First-principles data

[r²SCAN+rVV10] α-cristobalite SiO2(101) with 4.9 single silanols per nm², band of the bend of CH bonded to two C and Ru (the 5th highest in wavenumber of 6 such; 2 modes per cell) at the reacting site after the step O-H* + RuCpEt(CO)2 → O-Ru(C5H5)(CO)2* + C2H6, 1.6 nm² cell (remark: not checked against measurements; the product may have lower forms): infrared intensity (per cell, field normal to the surface) = 4.4 km/mol